At the rev-vdW-DF2//r²SCAN+rVV10 level, the reaction O(g) → O(surface) on 4H-SiC(000-1) terminated by one H per top-layer C atom, after adsorption of 2.0 O nm⁻² (0.98 nm² supercell) (remark: r2SCAN+rVV10 missed its lab check on metals; a rebuilt layer, which a real surface needn't reach; on the hexagonally stacked one of this polytype's two terraces) shows a mean ΔE_rxn from zero up to this coverage of -5.20 eV.
At the r²SCAN+rVV10 level, the reaction N(surface) + 3/2 F2(g) → 3 F(surface) + 1/2 N2(g) on ZrN(100), starting from the clean surface, with 1.2 N per nm² each exchanged for 3 F (0.84 nm² supercell) (remark: not checked against measurements) shows a mean ΔE_rxn from zero up to this coverage of -12.11 eV.
At the rev-vdW-DF2//r²SCAN+rVV10 level, the reaction O(surface) + H2S(g) → S(surface) + H2O(g) on initially bare tetragonal SrTiO3(001), TiO2-ended, after replacing 9.9 O per nm² by S (1.21 nm² supercell) (remark: not checked against measurements; a rebuilt layer, which a real surface needn't reach) shows a mean ΔE_rxn from zero up to this coverage of 0.15 eV and an incremental reaction energy, averaged from 7.4 per nm² up to this coverage of 0.13 eV.
According to HSE06//r²SCAN+rVV10, the reaction Br(g) → Br(surface) on initially clean Si(111)-(2×2) adatom–rest-atom surface after adsorption of 7.8 Br atoms per nm² (1.53 nm² supercell) (remark: r2SCAN+rVV10 missed its lab check on metals; a rebuilt layer, which a real surface needn't reach) has a mean ΔE_rxn from zero up to this coverage of -3.26 eV.
According to r²SCAN+rVV10, the reaction H2S(g) → S(surface) + H2(g) on S-adsorbed Mo(211) (θ = 12.4 S/nm², initially adsorbate-free surface) (0.97 nm² supercell) (remark: this method missed its lab check; a rebuilt layer, which a real surface needn't reach; r2SCAN+rVV10's magnetism here may be an artefact) has a mean ΔE_rxn from zero up to this coverage of -2.12 eV.
At the HSE06//r²SCAN+rVV10 level, the reaction NH2(surface) + 1/2 Cl2(g) → Cl(surface) + 1/2 N2(g) + H2(g) on β-Si3N4(10-10) with 4.5 NH2 and 4.5 NH per nm², after replacing 0.8 NH2 per nm² by Cl (1.32 nm² supercell) (remark: not checked against measurements) shows a mean ΔE_rxn from zero up to this coverage of -0.23 eV.
At the rev-vdW-DF2//r²SCAN+rVV10 level, the reaction H2O(g) → O(surface) + H2(g) on Cl-passivated Ge(100)-(2×1), one Cl per dimer atom, with 0.8 O per nm² adsorbed (1.28 nm² supercell) (remark: r2SCAN+rVV10 missed its lab check on metals; a rebuilt layer, which a real surface needn't reach) shows a mean ΔE_rxn from zero up to this coverage of 0.04 eV.
According to rev-vdW-DF2//r²SCAN+rVV10, the reaction O(surface) + F2(g) → 2 F(surface) + 1/2 O2(g) on rearranged form of fluorinated α-Al2O3(1-102), with terminal F and bridging F, after replacing 2.5 O per nm² by 2 F each (1.22 nm² supercell) (remark: not checked against measurements; a rebuilt layer, which a real surface needn't reach) has a mean ΔE_rxn from zero up to this coverage of -4.64 eV.